{"compound": "Al3InP4", "space_group": "P-43m, No. 215", "method": "GFN1-xTB (tight binding)", "formation energy referenced to the F-43m phases of AlP and InP [meV atom⁻¹]": -133.0}
{"compound": "Be9Mg2Ga", "space_group": "P-62m, No. 189", "method": "r2SCAN", "near-Fermi-level density of states (DOS, window half-width ≈ 0.4 eV) [states/eV per atom]": 0.168, "polycrystalline shear modulus in the Voigt-Reuss-Hill approximation [GPa]": 62.21, "Hill-averaged Young's modulus [GPa]": 150.2, "ω_max(Γ) of the simulation cell [cm-1]": 614.0}
{"compound": "BN (boron nitride)", "system": "2D form, with +1.6% equibiaxial strain applied in the sheet plane", "method": "PBEsol+D3(BJ)", "ionisation energy [eV]": 6.0}
{"compound": "Ni5Al3", "space_group": "Cmmm, No. 65", "system": "Cu_{Ni} defect (next to 6 Al and 7 Ni), doped with 5% copper and biaxially strained by -2% in the (001) plane (tetragonal {110})", "method": "revTPSS", "near-Fermi-level density of states (DOS, window half-width ≈ 0.4 eV) [states/eV per atom]": 0.466}
{"compound": "phi-AgIn2", "space_group": "I4/mcm", "system": "(101) surface, 8.9 Å film", "method": "PET-MAD-S 1.6 (machine-learned potential)", "E_surf [J/m²]": 0.6}
{"compound": "HfZrSe2Te2", "space_group": "P2/m, No. 10", "system": "2D form, 2L", "method": "HSE06", "work function Φ [eV]": 5.0}
{"compound": "Cs2AuCuO2", "space_group": "C2/m, No. 12", "system": "Pb_{Cu} defect, sublattice concentration 1/6", "method": "PBEsol", "cell length a [Å]": 10.99, "lattice parameter b [Å]": 5.745, "cell parameter along the c axis [Å]": 5.348, "mean dopant-site bond length (CN = 2) [Å]": 2.246, "relative change in volume per atom [%]": 1.776}
{"compound": "eta-AuSn4", "space_group": "Ccce", "system": "(001) surface, 6.5 Å film", "method": "r2SCAN", "mean nearest-neighbour (NN) spacing [Å]": 2.703, "vertical distance between the film's topmost and bottommost nuclei [Å]": 4.753, "minimum atomic pair distance r_min [Å]": 2.700}